First-principles data

When Bi on In's site in bixbyite In2O3 (space group Ia-3) (charge 0, on the In site with 6 O at 2.13 to 2.23 Å, atom: O with 3 In at 2.13 to 2.23 Å and 1 Bi at 2.33 Å, 2.3 Å from the defect) is calculated with r²SCAN, the net Bader charge on O in the ground state is -1.27 e and the shift in the QTAIM atomic charge of O from its value in the defect-free crystal is 0.02 e.
We ran r2SCAN on r2SCAN+rVV10 geometries on an O atom (bonded to C, and to Ga of the surface) of intact adsorbed acetic acid on amorphous InGaZnO4 surface at a coverage of 6.9 OH per nm² (adsorbed at an areal density of 0.86/nm²) (remark: one small patch, and a learned potential made the glass; the surface is metastable, as it has a lower form) and found that its O Bader charge (ground state) is -1.27 e, its final-state partial charge on O from Bader analysis, including the charge of the core hole is -0.73 e and its extra electrons in the adsorbate's Bader volumes with the core hole relative to the ground state (overestimate of charge transfer) is 0.19.
We ran r²SCAN on a nitrogen interstitial in α-Al2O3 (space group R-3c, #167) (q = -1) and found that its Q_O (Bader, single atom at r = 3.5 Å from the defect centre) is -1.65 e and its Q_Al (Bader, single atom at r = 5.3 Å from the defect centre) is 2.50 e.
We ran r2SCAN on r2SCAN+rVV10 geometries on a surface O atom (bonded to 3 Hf, and to Zr of the adsorbate; 1.3 Å below the adsorbate-free surface's top heavy atom) beside reacted Zr(NMe2)4 (split into C6H18N3Zr (on Hf and O) and C2H7N (with H from the slab, with no bond to the surface)) on hydroxylated monoclinic HfO2(-111), with 2.3 terminal OH and 2.3 bridging OH per nm² (coverage 0.76 per nm²) (remark: other products may be lower) and found that its O Bader charge (ground state) is -1.37 e and its final-state partial charge on O from Bader analysis, including the charge of the core hole is -0.84 e.